{"formula": "NaYOsH6", "sg": "F-43m", "xc": "HLE16", "mean electronic relative permittivity": 4.927, "long-wavelength refractive index (mean over directions)": 2.220, "birefringence (extraordinary less ordinary index)": 0.000}
{"formula": "ordered Cs0.25K0.75Cl", "sg": "Cmmm", "xc": "r2SCAN meta-GGA", "mean electronic relative permittivity": 2.278, "long-wavelength refractive index (mean over directions)": 1.509}